Calculated properties

crystal & space group & method & remark & enthalpy of mixing ΔH$_{mix}$ from the Cm end members SnPt$_{2}$STe$_{4}$Se and SnZr$_{2}$STe$_{4}$Se [meV/atom] \\
\hline
SnZrPtSTe$_{4}$Se & Cm, #8 & WC & doubtful: it includes the strain energy of another functional's geometry & 9.491 \\